First-principles data

r2SCAN on r2SCAN+rVV10 geometries run on unsupported 6-cation-layer ZrO2 (100) slab cleaved from the centrosymmetric orthorhombic Pbcn phase, hkl in the 5.0 × 5.6 × 5.2 Å cell setting, 1 H2O/29 Å² adsorbed on each face (remark: the same calculation in r2SCAN+rVV10 missed its lab check; the Pbcn crystal isn't quite a minimum) finished: E_surf (mean of both faces, relative to the crystal and free H2O at 0 K) = 0.84 J/m^2, integral adsorption energy per H2O, starting from the uncovered film (negative for exothermic uptake) = -2.225 eV
PBEsol on r2SCAN+rVV10 geometries run on isolated slab with 5 metal-atom layers built from bulk P21/c Hf0.5Zr0.5O2 in the (-111) orientation, alternating Hf/Zr layers, 4 substitution(s) of 2 F for one O per 44 Å² cell on each side (remark: not checked against measurements) finished: E_surf (mean of both faces, relative to the crystal and free HF and H2O at 0 K) = -0.93 J/m^2, E_form referenced to monoclinic P21/c bulk and free molecular HF and H2O at 0 K = -254.2 meV per cation, ΔE_rxn per O exchanged for 2 F (clean-slab reference, HF consumed, H2O formed, negative if favored) = -1.409 eV, absolute vacuum-level difference between the two surfaces = 0.05 eV
one-shot HSE06 on r2SCAN+rVV10 orbitals and geometries run on free-standing (111) slab of polar orthorhombic (Pca21) HfO2 with 5 cation layers, polar axis along c, under -1.5% biaxial strain, 1 OH⁻ adsorbed on the positive surface and 1 H⁺ on the negative surface per 44 Å² cell (remark: not checked against measurements) finished: E_surf (mean of both faces, relative to the equally strained crystal and free H2O at 0 K) = 0.87 J/m^2, energy relative to the bulk monoclinic (P21/c) phase without strain and free H2O at 0 K = 332.9 meV per cation, ΔE_bulk of the parent crystal at the same strain vs. the strain-free m-phase (P21/c) = 95.1 meV per cation, H2O adsorption energy per pair of charges placed on the faces, relative to the clean slab (negative if exothermic) = -2.270 eV